Simulation summary

| compound | case | functional | remark | infrared intensity per cell for polarization perpendicular to the surface [km/mol] |
|---|---|---|---|---|
| (101) surface of α-cristobalite SiO2 with 4.9 Q³ silanols/nm² | band of the bend of CH bonded to two C and Ru (mixed with the C-C stretch of CH bonded to two C and Ru; the highest in wavenumber of 5 such; 2 modes per cell) at the reacting site before the step O-Ru(C5H5)* + H2O + H2O → O-Ru(OH)* + CpH + H2O (earlier: RuCp2 binds at O-H and loses Cp as CpH), cell area 1.6 nm² | DFT-PBEsol | not checked against measurements | 0.7 |